| Formula | Symmetry | Method | Volume, as a learned potential alone relaxes it [Å³ per atom] | Formation energy, as a learned potential alone relaxes it [eV per atom] | Energy above rivals, as a learned potential alone relaxes it [meV per atom] |
|---|---|---|---|---|---|
| ordered Ba₀.₇₅Ca₀.₂₅Al₂ | P4/mmm | a learned potential, which relaxed it where DFT didn't | 27.62 | -0.263 | 51 |
| Ti₅Ta₂C₂N₆ | P1̄ | a learned potential, which relaxed it where DFT didn't | 10.29 | -1.371 | 95 |
| Nb₄Ni₃Si₄ | Pm | a learned potential, which relaxed it where DFT didn't | 14.16 | -0.613 | 112 |
| Ni2ZrAl | P63/mmc | the learned potential PET-OMATPES, at its own relaxed structure and not DFT's | 14.33 | -0.623 | -23 |
| KLaPt₂ | Pmmn | a learned potential, which relaxed it where DFT didn't | 26.60 | -0.529 | 272 |
| SrAl₂GeO₆ | C2 | a learned potential, which relaxed it where DFT didn't | 11.38 | -3.057 | 27 |
| ZrSn₂S₄ | C2/m | a learned potential, which relaxed it where DFT didn't | 26.25 | -1.029 | 42 |
| Bi₂SnS₄ | R3m | a learned potential, which relaxed it where DFT didn't | 25.07 | -0.316 | 61 |
| SrMo₂N₃ | R3m | a learned potential, which relaxed it where DFT didn't | 11.42 | -0.504 | 184 |
| Ca₂NiGaC₆ | P6̄m2 | a learned potential, which relaxed it where DFT didn't | 13.47 | -0.192 | 22 |
| Ca4La2Se7 | P-1 | the learned potential PET-MAD, at its own relaxed structure and not DFT's | 29.26 | -2.288 | 43 |
| RbCuTe | P6₃mc | a learned potential, which relaxed it where DFT didn't | 31.73 | -0.639 | 79 |